## barium strontium iron oxide (Ba$_2$SrFeO$_6$) (space group #87), (100) slab, 5.9 Å thin film
r2SCAN results
EA: 3.31 eV

## Cd$_2$SnS$_2$Se (11-20) (space group #156), 9.9 Å thin film
r2SCAN results
EA: 4.18 eV

## magnesium tin telluride (MgSn$_4$Te$_5$) (space group #166), (11-20) slab, 4.4 Å thin film
HSE03 results
EA: 3.61 eV

## KLi$_2$SbSe$_4$ (100) (space group #121), 7.0 Å thin film
r2SCAN results
EA: 4.03 eV

## zirconium titanium tin sulfide (ZrTi$_2$Sn$_2$S$_{10}$), two-dimensional crystal
LDA results
EA: 5.95 eV

## Ga3Al2As3Sb2 (space group Cm), (010) surface, 4.1 Å film
HISS+SOC results
EA: 3.47 eV

## cadmium mercury sulfide (CdHg$_2$S$_3$) (space group #44), (100) slab, 12.4 Å thin film
r2SCAN results
EA: 4.90 eV

## tin tungsten molybdenum sulfide (SnWMoS$_6$), neutral S monovacancy (next to 1 Sn and 2 W) in a sheet, 27-atom supercell
HSE12 results
remark: doubtful: the k-mesh, or the interpolation on it, may be too coarse
EA: 4.60 eV